Simulation summary

An O atom (bonded to 2 In, 1 Ga and 1 Zn; 3.34 Å from the defect) at an O vacancy (charge 0; the missing O was bonded to 3 In and 1 Ga; nearest metals In at 1.5 Å, In at 2.1 Å, In at 2.4 Å, Ga at 2.8 Å and In at 3.7 Å) in a-InGaZnO₄ (cooling rate 270 K/ps) was studied in LAK on r²SCAN geometries (remark: such values missed their lab check; a learned potential made the glass), where its quadrupole coupling C_Q of ¹⁷O equals 3.17 MHz.

An O atom (bonded to 4 In at 2.18 to 2.31 Å) (the higher in coupling of 2 such) in amorphous-phase In₂O₃ (non-defective cell, melt-quench realization 4) was studied in r²SCAN with semicore states (remark: such values missed their lab check; a learned potential made the glass), where its quadrupole coupling C_Q of ¹⁷O equals 2.93 MHz.

An O atom (bonded to 3 Ga at 1.81 to 1.88 Å) in amorphous-phase Ga₂O₃ (non-defective cell, melt-quench realization 3) was studied in r2SCAN meta-GGA (remark: such values missed their lab check; a learned potential made the glass), where its quadrupole coupling C_Q of ¹⁷O equals 5.26 MHz and its field-gradient asymmetry η equals 0.24.

Within LAK on r²SCAN geometries, an O atom (bonded to 1 Ga and 3 Zn at 1.85 to 2.24 Å) in In-Ga-Zn oxide (amorphous, 1:1:2 metal atomic ratio) (non-defective cell, melt-quench realization 6) (remark: such values missed their lab check; a learned potential made the glass) is found to have a quadrupole coupling C_Q of ¹⁷O of -2.64 MHz.

Within LAK on r²SCAN geometries, an O atom (bonded to 2 In and 1 Ga at 1.85 to 2.45 Å) in In-Ga-Zn oxide (amorphous, 3:1:2 metal atomic ratio) (non-defective cell, melt-quench realization 2) (remark: such values missed their lab check; a learned potential made the glass) is found to have a quadrupole coupling C_Q of ¹⁷O of -2.91 MHz.

Within r²SCAN with semicore states, an O atom (bonded to 1 In, 1 Ga and 2 Zn at 1.84 to 2.19 Å) in amorphous In-Ga-Zn oxide (In:Ga:Zn = 1:3:6) (defect-free, quenched sample 1) (remark: such values missed their lab check; a learned potential made the glass; the sign means little, as η is near 1) is found to have a quadrupole coupling C_Q of ¹⁷O of -3.77 MHz.

An O atom (bonded to 2 In and 2 Ga; 3.09 Å from the defect) at an O vacancy holding one H (charge -1; as H on metal; the missing O was bonded to 2 In and 1 Ga; nearest metals Ga at 1.5 Å, In at 2.0 Å, In at 2.4 Å, Ga at 3.0 Å and Ga at 3.4 Å) in amorphous oxide of In and Ga in the atomic ratio 1:2 was studied in HSE06 on r²SCAN geometries (remark: such values missed their lab check; a learned potential made the glass; metals trap two of the electrons, and in HSE06 such forms are almost never as stable as charge +1), where its quadrupole coupling C_Q of ¹⁷O equals -2.28 MHz.

An O atom (bonded to 4 In; 3.89 Å from the defect) at interstitial H (charge +1; as a hydroxyl; nearest metals Zn at 2.4 Å, Zn at 2.6 Å, In at 2.6 Å, In at 2.8 Å and In at 3.0 Å) in amorphous oxide of In and Zn in the atomic ratio 1:1 was studied in r2SCAN meta-GGA (remark: such values missed their lab check; a learned potential made the glass), where its quadrupole coupling C_Q of ¹⁷O equals 3.22 MHz and its field-gradient asymmetry η equals 0.14.

An O atom (bonded to 2 In and 2 Ga at 1.89 to 2.45 Å) in In-Ga-Zn oxide (amorphous, 2:1:1 metal atomic ratio) (non-defective cell, melt-quench realization 3) was studied in r²SCAN with semicore states (remark: such values missed their lab check; a learned potential made the glass), where its quadrupole coupling C_Q of ¹⁷O equals 3.15 MHz.

Within LAK on r²SCAN geometries, an O atom (bonded to 1 In and 3 Zn; 3.69 Å from the defect) at interstitial H (charge +1; as a hydroxyl; nearest metals Zn at 2.4 Å, Zn at 2.4 Å, Zn at 2.4 Å, In at 2.5 Å and In at 2.7 Å) in amorphous oxide of In and Zn in the atomic ratio 1:3 (remark: such values missed their lab check; a learned potential made the glass) is found to have a quadrupole coupling C_Q of ¹⁷O of 3.30 MHz.

An O atom (bonded to 4 In at 2.06 to 2.34 Å) in amorphous oxide of In and Ga in the atomic ratio 2:1 (non-defective cell, melt-quench realization 1) was studied in r2SCAN meta-GGA (remark: such values missed their lab check; a learned potential made the glass), where its quadrupole coupling C_Q of ¹⁷O equals -1.95 MHz and its field-gradient asymmetry η equals 0.70.

An O atom (bonded to 2 In and 2 Zn; 3.28 Å from the defect) at interstitial H (charge +1; as a hydroxyl; nearest metals Zn at 2.4 Å, Zn at 2.5 Å, In at 2.6 Å, Zn at 2.7 Å and Zn at 3.0 Å) in In-Ga-Zn oxide (amorphous, 1:3:2 metal atomic ratio) was studied in HSE06 on r²SCAN geometries (remark: such values missed their lab check; a learned potential made the glass), where its quadrupole coupling C_Q of ¹⁷O equals 3.20 MHz.

Within LAK on r²SCAN geometries, an O atom (of a hydroxyl; neighbours In at 2.07 Å (which has 6 O), In at 2.21 Å (4 O), In at 2.54 Å (7 O); H at 0.973 Å; 0.97 Å from the defect) at interstitial H (charge -1; as a hydroxyl; nearest metals In at 2.4 Å, In at 2.5 Å, In at 2.8 Å, In at 2.9 Å and In at 2.9 Å) in In-Ga-Zn oxide (amorphous, 4:1:1 metal atomic ratio) (remark: such values missed their lab check; a learned potential made the glass; it may ionize in a larger cell; metals trap two of the electrons, and in HSE06 such forms are almost never as stable as charge +1; includes a lasting rearrangement of the glass; the sign means little, as η is near 1) is found to have a quadrupole coupling C_Q of ¹⁷O of -6.47 MHz and a field-gradient asymmetry η of 0.80.

An O atom (bonded to 2 In and 1 Ga at 1.83 to 2.24 Å) in amorphous In-Ga-Zn oxide (In:Ga:Zn = 2:3:1) (defect-free, quenched sample 1) was studied in r²SCAN with semicore states (remark: such values missed their lab check; a learned potential made the glass), where its quadrupole coupling C_Q of ¹⁷O equals 4.51 MHz.

An O atom (bonded to 2 In and 1 Ga at 1.83 to 2.19 Å) in amorphous oxide of In and Ga in the atomic ratio 1:1 (non-defective cell, melt-quench realization 4) was studied in HSE06 on r²SCAN geometries (remark: such values missed their lab check; a learned potential made the glass), where its quadrupole coupling C_Q of ¹⁷O equals 5.34 MHz.

Within HSE06 on r²SCAN geometries, an O atom (bonded to 1 In and 3 Zn; 3.91 Å from the defect) at interstitial H (charge -1; as a hydroxyl; nearest metals Zn at 2.3 Å, Zn at 2.3 Å, In at 2.5 Å, Zn at 2.6 Å and Zn at 2.6 Å) in amorphous In-Zn oxide (In:Zn = 1:5) (remark: such values missed their lab check; a learned potential made the glass; it may ionize in a larger cell; metals trap two of the electrons, and in HSE06 such forms are almost never as stable as charge +1; includes a lasting rearrangement of the glass; the sign means little, as η is near 1) is found to have a quadrupole coupling C_Q of ¹⁷O of -1.50 MHz.

Within LAK on r²SCAN geometries, an O atom (bonded to 3 In and 1 Zn; 2.61 Å from the defect) at an O vacancy holding two H (charge 0; as two H on metals; the missing O was bonded to 3 In; nearest metals In at 2.0 Å, In at 2.1 Å, In at 2.3 Å, In at 2.8 Å and In at 3.3 Å) in amorphous oxide of In and Zn in the atomic ratio 5:1 (remark: such values missed their lab check; a learned potential made the glass) is found to have a quadrupole coupling C_Q of ¹⁷O of 2.37 MHz.

An O atom (bonded to 3 In and 1 Ga at 1.93 to 2.35 Å) (the higher in coupling of 2 such) in amorphous In-Ga-Zn oxide (In:Ga:Zn = 3:1:1) (defect-free, quenched sample 2) was studied in LAK on r²SCAN geometries (remark: such values missed their lab check; a learned potential made the glass; the sign means little, as η is near 1), where its quadrupole coupling C_Q of ¹⁷O equals 1.01 MHz.

An O atom (bonded to 1 In, 1 Ga and 1 Zn; 3.68 Å from the defect) at an O vacancy (charge +2; the missing O was bonded to 2 In, 1 Ga and 1 Zn; nearest metals Zn at 2.0 Å, Ga at 2.4 Å, In at 2.4 Å, In at 2.4 Å and Zn at 3.2 Å) in In-Ga-Zn oxide (amorphous, 2:1:2 metal atomic ratio) was studied in HSE06 on r²SCAN geometries (remark: such values missed their lab check; a learned potential made the glass; includes a lasting rearrangement of the glass), where its quadrupole coupling C_Q of ¹⁷O equals 2.96 MHz.